Simulation summary

[r2SCAN] Fe2 S3 Se1 (space group Pm, monoclinic): ΔHf = -0.44 eV atom⁻¹
[HSE06] F6 K1 Mo1 Tl2 (space group Fm-3m, cubic): optical dielectric constant = 2.65, optical index n = 1.63, birefringence = 0.000, normal-incidence reflectivity from ε∞ = 0.057, optical polarizability = 15.7 Å³ per formula unit